- ordered W$_{0.25}$Mo$_{0.75}$S$_{1.5}$Se$_{0.5}$ in Cm, No. 8, ε$_{biax}$ = +4.5% in the (100) plane: r²SCAN+D3(BJ) lattice constant a 25.29 Å, lattice constant b 3.345 Å, lattice constant c 5.790 Å, density 5.714 g/cm³, mean distance to the nearest neighbour 2.454 Å, shortest distance from W to its first shell of neighbours 2.431 Å